Simulation summary

When the gas-phase fragmentation of SiH3(NCO)⁺ to H⁺ and neutral SiH2(NCO) is calculated with ωB97M-V//ωB97X-D3(BJ) (remark: not checked against measurements), the dissociation energy at 0 K is 6.61 eV.
We ran ωB97M-V//ωB97X-D3(BJ) on the gas-phase dissociation B(CF3)Cl2⁺ → B(CF3)Cl⁺ + Cl (remark: not checked against measurements) and found that its dissociation energy at 0 K is 2.16 eV.
When the gas-phase dissociation CFClBrI⁻ → CClBrI⁻ + F is calculated with ωB97M-V//ωB97X-D3(BJ) (remark: not checked against measurements), the dissociation energy at 0 K is 3.82 eV.
When gas-phase elimination of an atomic chlorine anion from SiCl2Br2⁻ to leave SiClBr2 is calculated with ωB97M-V//ωB97X-D3(BJ) (remark: not checked against measurements), the dissociation energy at 0 K is 2.10 eV.
We ran ωB97M-V//ωB97X-D3(BJ) on the gas-phase dissociation Co(MeCp)(CO)2⁺ → Co(MeCp)(CO) + CO⁺ (remark: not checked against measurements; the double hybrid and the other functionals disagree) and found that its dissociation energy at 0 K is 8.65 eV.
When the gas-phase dissociation TaEtCl3⁻ → TaCl3 + C2H5⁻ is calculated with ωB97M-V//ωB97X-D3(BJ) (remark: not checked against measurements; a ground state's spin is unsure; spin-contaminated), the dissociation energy at 0 K is 4.33 eV.
We ran ωB97M-V//ωB97X-D3(BJ) on the unimolecular decomposition TeHI⁻ → I + TeH⁻ in vacuum (remark: not checked against measurements) and found that its dissociation energy at 0 K is 1.45 eV.
When the gas-phase dissociation TiCl(OMe)2⁺ → Ti(OMe)2⁺ + Cl is calculated with ωB97M-V//ωB97X-D3(BJ) (remark: not checked against measurements), the dissociation energy at 0 K is 3.73 eV.
When the W(CO)4⁺ + PF3 dissociation channel of isolated W(CO)4(PF3)⁺ is calculated with ωB97M-V//ωB97X-D3(BJ) (remark: not checked against measurements; far from the other functionals), the dissociation energy at 0 K is 1.63 eV.
When the gas-phase dissociation AlMe(OEt)⁻ → Al(OEt) + CH3⁻ is calculated with ωB97M-V//ωB97X-D3(BJ) (remark: not checked against measurements), the dissociation energy at 0 K is 2.36 eV.
When the reaction YF2⁺(g) → YF⁺(g) + F(g) is calculated with ωB97M-V//ωB97X-D3(BJ) (remark: not checked against measurements), the dissociation energy at 0 K is 6.45 eV.
We ran ωB97M-V//ωB97X-D3(BJ) on the gas-phase dissociation CF3NF2⁻ (much stretched) → NF2CF2⁻ (rearranged) + F (parent molecule: pentafluoromethylamine) (remark: not checked against measurements) and found that its dissociation energy at 0 K is 1.73 eV.
When the gas-phase dissociation SeH(SMe)⁺ → Se(SMe)⁺ + H is calculated with ωB97M-V//ωB97X-D3(BJ) (remark: not checked against measurements), the dissociation energy at 0 K is 2.95 eV.
When gas-phase elimination of an atomic bromine anion from SiHBr2⁻ to leave SiHBr is calculated with ωB97M-V//ωB97X-D3(BJ) (remark: not checked against measurements), the dissociation energy at 0 K is 1.88 eV.
We ran ωB97M-V//ωB97X-D3(BJ) on gas-phase CF3 elimination from SiH2(CF3)⁻ yielding SiH2⁻ (remark: not checked against measurements) and found that its dissociation energy at 0 K is 3.88 eV.
When the gas-phase dissociation GaMe2Cl⁻ → GaMe2⁻ + Cl is calculated with ωB97M-V//ωB97X-D3(BJ) (remark: not checked against measurements), the dissociation energy at 0 K is 4.14 eV.
We ran ωB97M-V//ωB97X-D3(BJ) on the unimolecular decomposition RuHCl3⁻ → H + RuCl3⁻ in vacuum (remark: not checked against measurements; a ground state's spin is unsure) and found that its dissociation energy at 0 K is 1.99 eV.
When the gas-phase dissociation Zr(OtBu)3⁺ → Zr(OtBu)2⁺ + OtBu is calculated with ωB97M-V//ωB97X-D3(BJ) (remark: not checked against measurements), the dissociation energy at 0 K is 5.22 eV.
When the gas-phase fragmentation pathway [CrBr]⁺ → [Br]⁺ + Cr is calculated with ωB97M-V//ωB97X-D3(BJ) (remark: not checked against measurements; includes a large, rough spin-orbit shift), the dissociation energy at 0 K is 6.83 eV.
When the gas-phase dissociation MoO2HCl⁺ (rearranged) → MoO2Cl + H⁺ is calculated with ωB97M-V//ωB97X-D3(BJ) (remark: not checked against measurements), the dissociation energy at 0 K is 7.63 eV.
When the gas-phase dissociation Zn(NMe2)2⁺ → Zn(NMe2)⁺ + NMe2 is calculated with ωB97M-V//ωB97X-D3(BJ) (remark: not checked against measurements), the dissociation energy at 0 K is 2.83 eV.
We ran ωB97M-V//ωB97X-D3(BJ) on the gas-phase dissociation HfF2(NMe2)⁺ → HfF(NMe2)⁺ + F (remark: not checked against measurements) and found that its dissociation energy at 0 K is 6.47 eV.
When the gas-phase dissociation nPr⁻ → CH3CH2CH + H⁻ (parent molecule: propyl radical) is calculated with ωB97M-V//ωB97X-D3(BJ) (remark: not checked against measurements; a ground state's spin is unsure; the ion is at best metastable), the dissociation energy at 0 K is 3.78 eV.
We ran ωB97M-V//ωB97X-D3(BJ) on gas-phase OH elimination from Re(OH)4⁻ yielding Re(OH)3⁻ (remark: not checked against measurements; a ground state's spin is unsure) and found that its dissociation energy at 0 K is 4.48 eV.